Compound, Space group, System, Theory, Remark, Result
FePdSb, P4/nmm, -, r²SCAN, doubtful: two programs disagree under PBEsol, spin polarization around the Fermi energy -40.79 %
As5P, -, "sheet, +3% biaxial strain in its plane", LDA, without LO-TO splitting, top zone-centre optical mode 364 1/cm
NbMo2S4Se2, P3m1, -, LDA, doubtful: it includes the strain energy of another functional's geometry, formation energy from the elements -1.0 eV per atom
Cs5AuCl4, C2/m, -, PET-OMAD-S+D3(BJ) (machine-learned potential), -, compression modulus 16 GPa